CrIn2BaF8 [P-1] | r2SCAN+U | elastic constant (C11): 61.1 GPa | elastic constant (C12): 43.7 GPa | elastic constant (C13): 39.7 GPa | elastic constant (C22): 99.2 GPa | elastic constant (C23): 24.9 GPa | elastic constant (C33): 67.1 GPa
Cr2YSi2 [I4/mmm] | r2SCAN | elastic constant (C11): 157 GPa | elastic constant (C12): 75.9 GPa | elastic constant (C13): 56.0 GPa | elastic constant (C33): 220 GPa | elastic constant (C44): 89.5 GPa | elastic constant (C66): 73.0 GPa
Au5Rb [P6/mmm] | r2SCAN | elastic constant (C11): 102 GPa | elastic constant (C12): 57.7 GPa | elastic constant (C13): 85.6 GPa | elastic constant (C33): 175 GPa | elastic constant (C44): 35.0 GPa
ZnBaF4 [Cmc21] | r2SCAN | elastic constant (C44): 19.9 GPa | elastic constant (C55): 44.0 GPa | elastic constant (C66): 29.5 GPa